Computed values

- MnSeTe, sheet, two layers, turned 180°, Se over Se: DFT-HSE06 DOS near E_F (about ±0.2 eV) 0.263 states/eV per atom, degree of spin polarisation around E_F 75.52 %, maximum spin magnetic moment on a single atom 3.910 μB
- ErHCl, sheet: MS1 DOS near E_F (about ±0.2 eV) 2.186 states/eV per atom, degree of spin polarisation around E_F -96.10 %, maximum spin magnetic moment on a single atom 2.675 μB